First-principles data

HSE06 predicts that H on Se's site in zinc-blende ZnSe (F-43m) (charge +1, H relaxed off the site) has a length of each of the 2 shortest H–Zn contacts, counting neighbors of H and of its unrelaxed position of 1.80 Å, a H–Zn stretching force constant for the 2 nearest Zn atoms among the neighbors of H and of its initial site of 1.5 eV/Å², a H–Zn distance (3rd to 4th nearest Zn among the neighbors of H and of its initial site) of 3.62 Å and a H–Zn stretching force constant for the 3rd to 4th nearest Zn among the neighbors of H and of its initial site of -0.2 eV/Å².